Computed values

We ran r2SCAN molecular dynamics on the recoil ejection of F from the surface of α-cristobalite SiO2(101) with 4.9 F per nm² (kick along the outward normal to the F atom, which has 1 F-Si bond to the surface and is outermost, 1.63 nm² cell at 0 K, one trajectory after a recoil of 8.315 eV) and found that its sphere-integrated magnetic moment on the F after 6.14 fs is 0.00 μ_B, its sphere-integrated magnetic moment on the F after 13.64 fs is 0.00 μ_B, its sphere-integrated magnetic moment on the F after 23.45 fs is 0.41 μ_B, its sphere-integrated magnetic moment on the F after 33.95 fs is 0.58 μ_B, its sphere-integrated magnetic moment on the F after 49.29 fs is 0.60 μ_B and its sphere-integrated magnetic moment on the F after 66.99 fs is 0.62 μ_B.